Compound  Case  Theory  Remark  Binding energy E_b of the ruthenium 3d5/2 level with respect to the Fermi energy after calibration to one experimental line [eV]  XPS chemical shift of Ru 3d5/2 from the substrate component [eV]
bare Ru(0001) surface  surface Ru atom (bonded to 9 Ru, and to Cl of the adsorbate; level with the adsorbate-free surface's top heavy atom; one of 4 alike) beside intact adsorbed TaCl5, adsorbed at a surface density of 0.99 × 10¹⁴ per cm²  PBEsol ΔSCF on r2SCAN+rVV10 geometries  its lab check passed, but had no case like this  279.69  -0.30